DFT results

Compound, Symmetry, Functional, Remark, Result
CsNaLiTaS4, I-4, DFT (PBEsol), without LO-TO splitting, top zone-centre optical mode 430 1/cm
ordered Mg0.5Zn0.5Se, P3m1, hybrid DFT (HSE06), -, theoretical band gap 2.75 eV
In3Al2GaSb6, C2/m, PET-OMat-S (machine-learned potential), without LO-TO splitting, top zone-centre optical mode 213 1/cm
NaBeAs, P-6m2, DFT (r2SCAN), -, formation enthalpy -0.52 eV/atom